Simulation summary

1. orthorhombic Au$_2$PdV$_2$ (110) in Immm: r2SCAN surface energy 1.33 J/m²
2. orthorhombic Ga$_2$ZnO$_2$ in Pbca: r2SCAN net magnetic moment 0.00 μB per atom